First-principles data

Crystal; System; Functional; Remark; Result
(0001)-oriented wurtzite GaN between shorted (110)-oriented chromium electrodes; 8 cation planes thick, bcc Cr strained to fit the film, single domain; PBEsol with a finer k-mesh on r2SCAN+rVV10 geometries; "the same calculation in r2SCAN+rVV10 missed its lab check; an interface reacted; sensitive to spin; carriers spilled into the film in r2SCAN+rVV10, so barriers and fields reflect a pinned band edge, not the interface; includes any change in the interface's bonding"; switching-induced shift of the electron injection barrier (P away from minus toward the electrode) -1.42 eV
TaC/o-Hf₀.₅Zr₀.₅O₂/TaC stack in short circuit ((001)-oriented Pca2_1 film, Ta-terminated (111) electrodes); 8 cation layers, ordered alloy, rock-salt TaC strained to match the film, abrupt interfaces, single domain, polarization referenced to cubic fluorite; r2SCAN+rVV10; "this method missed its lab check; includes any change in the interface's bonding"; "switching-induced shift of the electron injection barrier (P away from minus toward the electrode) -0.58 eV; electron barrier for polarization away from the electrode minus that for polarization toward it, with the difference scaled to a thick film -0.51 eV; effective screening length of the electrodes -0.041 Å"
(0001)-oriented wurtzite AlN between shorted (110)-oriented molybdenum electrodes; 6 cation layers thick, bcc Mo strained to match the film, abrupt interfaces, single domain; PBEsol with a finer k-mesh on r2SCAN+rVV10 geometries; "the same calculation in r2SCAN+rVV10 missed its lab check; the film is so thin that its interfaces distort its middle; includes any change in the interface's bonding"; switching-induced shift of the electron injection barrier (P away from minus toward the electrode) -0.57 eV
tetragonal (P4mm) BaTiO₃(001) sandwiched between IrO₂-terminated SrIrO₃(001) electrodes under short-circuit conditions; film: 17 cation layers, termination: BaO, electrodes: SrIrO₃ (cubic perovskite) strained to the film, model: abrupt single-domain; r2SCAN+rVV10; "this method missed its lab check; a band edge is near the Fermi level in r2SCAN+rVV10, so carriers may spill into the film; includes any change in the interface's bonding"; "switching-induced shift of the electron injection barrier (P away from minus toward the electrode) 0.79 eV; electron barrier for polarization away from the electrode minus that for polarization toward it, with the difference scaled to a thick film 1.57 eV; effective screening length of the electrodes 0.202 Å"
short-circuited Mo(110)/Pca2_1-Hf₀.₅Zr₀.₅O₂(001)/Mo(110) heterostructure; 8 cation planes thick, ordered alloy, bcc Mo strained to fit the film, abrupt single-domain model, polarization counted from cubic fluorite, with Al in place of all the outermost cations and 1/2 O removed for each outermost cation at its top interface, at the bottom electrode; r2SCAN+rVV10; "this method missed its lab check; includes any change in the interface's bonding"; "switching-induced shift of the electron injection barrier (P away from minus toward the electrode) 0.08 eV; electron barrier for polarization away from the electrode minus that for polarization toward it, with the difference scaled to a thick film 0.10 eV; effective screening length of the electrodes 0.008 Å"
short-circuited Ta(110)/Pca2_1-HfO₂(001)/Ta(110) heterostructure; 8-cation-plane slab, tantalum in the bcc structure strained in plane to fit the ferroelectric, abrupt interfaces, no domain walls, polarization taken relative to the cubic CaF2-type phase; PBEsol with a finer k-mesh on r2SCAN+rVV10 geometries; "the same calculation in r2SCAN+rVV10 missed its lab check; includes any change in the interface's bonding"; switching-induced shift of the electron injection barrier (P away from minus toward the electrode) -0.42 eV
short-circuited Al(110)/Pca2_1-Hf₀.₅Zr₀.₅O₂(001)/Al(110) heterostructure; ferroelectric: ordered alloy, 8 cation layers, single domain, electrodes: FCC Al strained to the ferroelectric, interfaces: abrupt, polarization reference: cubic fluorite; PBEsol on r2SCAN+rVV10 geometries; "the same calculation in r2SCAN+rVV10 missed its lab check; the electrode is strained by up to 6.9%; an electrode reconstructed; includes any change in the interface's bonding"; switching-induced shift of the electron injection barrier (P away from minus toward the electrode) -0.29 eV
tetragonal (P4mm) PbTiO₃(001) sandwiched between SrO-terminated SrMoO₃(001) electrodes under short-circuit conditions; film: 17 cation layers, termination: TiO₂, electrodes: SrMoO₃ (cubic perovskite) strained to the film, model: abrupt single-domain; PBEsol on r2SCAN+rVV10 geometries; "the same calculation in r2SCAN+rVV10 missed its lab check; sensitive to the k-mesh; carriers spilled into the film in r2SCAN+rVV10, so barriers and fields reflect a pinned band edge, not the interface; includes any change in the interface's bonding"; switching-induced shift of the electron injection barrier (P away from minus toward the electrode) 0.99 eV
tetragonal (P4mm) BaTiO₃(001) sandwiched between SrO-terminated SrMoO₃(001) electrodes under short-circuit conditions; film: 17 cation layers, termination: TiO₂, electrodes: SrMoO₃ (cubic perovskite) strained to the film, model: abrupt single-domain; spin-polarized r2SCAN+rVV10 on geometries relaxed without spin; "the same calculation in r2SCAN+rVV10 missed its lab check; carriers spilled into the film in r2SCAN+rVV10, so barriers and fields reflect a pinned band edge, not the interface; includes any change in the interface's bonding"; switching-induced shift of the electron injection barrier (P away from minus toward the electrode) 0.42 eV
MFM capacitor at 0 V (ferroelectric: Pca21 Hf₀.₅Zr₀.₅O₂ (111), both electrodes: Si-terminated CoSi₂ (111)); single-domain ordered alloy with 6 cation layers, abrupt contacts to fluorite-type CoSi₂ strained to the film's lattice, zero of polarization at cubic fluorite; RPBE on r2SCAN+rVV10 geometries; "the same calculation in r2SCAN+rVV10 missed its lab check; includes any change in the interface's bonding"; switching-induced shift of the electron injection barrier (P away from minus toward the electrode) -0.03 eV
short-circuited W(110)/Pca2_1-Hf₀.₅Zr₀.₅O₂(001)/W(110) heterostructure; 8 cation planes thick, ordered alloy, bcc W strained to fit the film, abrupt single-domain model, polarization counted from cubic fluorite, with Y in place of all the outermost cations and 1/2 O removed for each outermost cation at its top interface, at the bottom electrode; spin-polarized r2SCAN+rVV10 on geometries relaxed without spin; "the same calculation in r2SCAN+rVV10 missed its lab check; includes any change in the interface's bonding"; switching-induced shift of the electron injection barrier (P away from minus toward the electrode) -0.54 eV
a shorted capacitor of tetragonal (P4mm) KNbO3 (001) between Al(001) electrodes; 17 cation planes thick, ending in NbO2, fcc Al strained to fit the film, abrupt single-domain model; r2SCAN+rVV10; "this method missed its lab check; sensitive to the k-mesh; carriers spilled into the film in r2SCAN+rVV10, so barriers and fields reflect a pinned band edge, not the interface; includes any change in the interface's bonding"; "switching-induced shift of the electron injection barrier (P away from minus toward the electrode) -0.02 eV; electron barrier for polarization away from the electrode minus that for polarization toward it, with the difference scaled to a thick film -0.02 eV; effective screening length of the electrodes -0.002 Å"
a shorted capacitor of polar (Pca21) Hf0.5Zr0.5O2 (001) between B-ended ZrB2(0001) electrodes; 8 cation planes thick, ordered alloy, AlB2-type ZrB2 strained to fit the film, abrupt single-domain model, polarization counted from cubic fluorite; PBEsol with a finer k-mesh on r2SCAN+rVV10 geometries; "the same calculation in r2SCAN+rVV10 missed its lab check; includes any change in the interface's bonding"; switching-induced shift of the electron injection barrier (P away from minus toward the electrode) -0.36 eV
short-circuited Ru(0001)/Pca2_1-Hf₀.₅Zr₀.₅O₂(111)/Ru(0001) heterostructure; 6 cation planes thick, ordered alloy, hcp Ru strained to fit the film, abrupt single-domain model, polarization counted from cubic fluorite, with 1/2 F added for each outermost cation at its top interface, at the top electrode; RPBE on r2SCAN+rVV10 geometries; "the same calculation in r2SCAN+rVV10 missed its lab check; includes any change in the interface's bonding"; switching-induced shift of the electron injection barrier (P away from minus toward the electrode) -0.34 eV
short-circuited Ru/wz-Al₀.₆₇Sc₀.₃₃N/Ru heterostructure with all layers (0001)-oriented; film thickness 8 cation layers, ordered zigzag chains of the minor cation, hcp Ru constrained to the film's in-plane lattice, abrupt junctions, one domain; PBEsol with a finer k-mesh on r2SCAN+rVV10 geometries; "the same calculation in r2SCAN+rVV10 missed its lab check; includes any change in the interface's bonding"; switching-induced shift of the electron injection barrier (P away from minus toward the electrode) -0.27 eV
(0001)-oriented wurtzite ZnO between shorted (111)-oriented gold electrodes; t_FE = 8 cation layers, Au (FCC) strained to match the FE, single domain, abrupt metal/FE interfaces; LDA on r2SCAN+rVV10 geometries; "the same calculation in r2SCAN+rVV10 missed its lab check; an electrode reconstructed; carriers spilled into the film in r2SCAN+rVV10, so barriers and fields reflect a pinned band edge, not the interface; includes any change in the interface's bonding"; switching-induced shift of the electron injection barrier (P away from minus toward the electrode) 0.46 eV